Simulation summary

wurtzite GaN [P6$_3$mc], boron-for-gallium substitution complexed with a manganese-for-gallium substitution (BGa–MnGa), charge 0, spin 2, about C1 symmetry, nucleus: Ga with 4 N at 1.94 to 1.96 Å, 3.24 Å from the atom with the most spin
functional: DD-PBE0 on HSE06 geometries
remark: the isotropic part lacks core polarization
isotropic ⁶⁹Ga hyperfine coupling a: 15.1 MHz
axial ⁶⁹Ga hyperfine coupling b (A∥ = a + 2b): 1.20 MHz